| Formula | Symmetry | Theory | Result |
|---|---|---|---|
| ScAg3Zn4 | P4/mmm, No. 123 | DFT-r2SCAN | hyperbolic bandwidth 0.00 eV; average imaginary part of the interband relative permittivity (800–2500 nm) 40 |
| LiLa4CoO8 | Cmmm, No. 65 | r2SCAN+U | electron density-of-states effective mass 17 m₀; effective DOS N_c (T = 300 K) 1.7e+21 per cm³; ΔE to next CB (same spin) 0.07 eV; effective mass (holes) 6.1 m₀; m_dh* 7.9 m₀; 300 K effective density of valence-band states N_V 5.5e+20 per cm³ |
| SrIr2As2 | I4/mmm, No. 139 | DFT-r2SCAN | ρλ along the worst axis 17.4 ×10⁻¹⁶ Ω m² |
| Na2TbScSe4 | P2/m, No. 10 | DFT-r2SCAN | enthalpy of formation -1.9 eV per atom |